Calculated properties

- gas-phase dissociative electron attachment e⁻ + MgMe2 → MgMe⁻ + CH3: B2GP-PLYP-D3(BJ)//ωB97X-D3(BJ) (remark: not checked against measurements) thermochemical threshold E_th(0 K) 1.85 eV
- gas-phase dissociative electron attachment e⁻ + SeMeBr → SeBr + CH3⁻: B2GP-PLYP-D3(BJ)//ωB97X-D3(BJ) (remark: not checked against measurements) thermochemical threshold E_th(0 K) 2.53 eV
- gas-phase dissociative electron attachment e⁻ + InEt(hmds) → InEt⁻ + hmds, hmds: bis(trimethylsilyl)amido: ωB97M-V//ωB97X-D3(BJ) (remark: not checked against measurements) thermochemical threshold E_th(0 K) 1.96 eV
- gas-phase DEA reaction MoO2S + e⁻ → MoOS + O⁻: CCSD(T)//ωB97X-D3(BJ) (remark: not checked against measurements; some of this molecule's thresholds have a large triples correction) thermochemical threshold E_th(0 K) 4.54 eV